Simulation summary

formula; symmetry; case; functional; remark; result
SrPdO2; P4/mmm, No. 123; -; MACE-MPA-0 (machine-learned potential); -; "elastic stiffness constant C44 34.78 GPa; VRH Poisson's ratio 0.286; longitudinal acoustic velocity (polycrystalline average) 4.997 km s⁻¹; shear sound speed (polycrystalline) 2.735 km s⁻¹; Debye characteristic temperature from elastic data 370.9 K"
YGaO3; C2/m, No. 12; -; DFT (PBEsol); -; "density 5.225 g cm⁻³; average nearest-neighbor distance ⟨dNN⟩ 1.950 Å; lattice parameter a 12.73 Å; lattice constant b 3.585 Å; c 5.778 Å; lattice parameter β (conventional cell) 95.22 degrees"
Al2B4N5P; Cm, No. 8; -; DFT (PBE); -; computed Eg^dir 1.548 eV
CaZn3O4; Amm2, No. 38; (010) biaxial strain, ε = -2%; DFT (PBEsol); -; "reciprocal of the direction-averaged inverse hole effective mass 0.754 m₀; ΔE vs. the undeformed cell 6.559 meV/atom; mean in-plane stress σ∥ (positive = tensile) -3.802 GPa"
CuBaGaF6; P312; -; PET-MAD-S 1.6 (machine-learned potential); -; "isotropic shear modulus μ (Hill approximation) 9.34 GPa; polycrystalline Young's modulus (Hill) 26.64 GPa; elastic stiffness constant C11 82.51 GPa; elastic stiffness constant C12 65.98 GPa; elastic stiffness constant C13 46.52 GPa; elastic stiffness constant C33 69.11 GPa"
CsCl-type CaPd; Pm-3m, No. 221; -; PET-MAD-S 1.6 (machine-learned potential); -; "longitudinal acoustic velocity (polycrystalline average) 4.089 km s⁻¹; shear sound speed (polycrystalline) 2.051 km s⁻¹; Debye characteristic temperature from elastic data 246.6 K"
SbBiO4; Cmcm, No. 63; -; DFT-LDA; -; reciprocal of the direction-averaged inverse hole effective mass 1.132 m₀
Ba2Mn2As2O; P63/mmc, No. 194; -; PET-OMat-S (machine-learned potential); not the ground state; "elastic stiffness constant C44 32.52 GPa; VRH Poisson's ratio 0.291; longitudinal acoustic velocity (polycrystalline average) 4.003 km s⁻¹; shear sound speed (polycrystalline) 2.171 km s⁻¹; Debye characteristic temperature from elastic data 244.6 K"